Simulation summary

Compound & Space group & Case & measured & Method & Theoretical band-gap energy [eV] \\
\hline
zinc-blende aluminum monophosphide & #216 & -0.8% isotropic strain within the (110) plane & unstrained AlP (F-43m): band gap 2.52 eV & DFT (LDA) & 1.4 \\
fcc elemental lithium & - & - & Li (phase not stated): band gap 0 eV (a metal, no gap) & PW91 & 0.0 \\
wurtzite beryllium telluride & - & - & BeTe (F-43m): band gap 2.8 eV & DFT (PBE) & 3.0 \\
cubic gallium monoarsenide & - & - & band gap 1.4 eV (zincblende) & vdW-DF-cx & 0.4 \\
Sb$_3$AlP$_4$ & #115 & cell parameters taken from In$_3$AlP$_4$ & - & DFT (r2SCAN) & 0.0 \\
CsK$_2$Bi & #225 & - & - & DFT (LDA) & 0.3 \\
MoNb2N3 & P-6m2 & - & - & DFT (PBEsol) & 0.0 \\
GaAl$_2$P$_2$As & #8 & - & - & PBEsol+D3 & 1.4 \\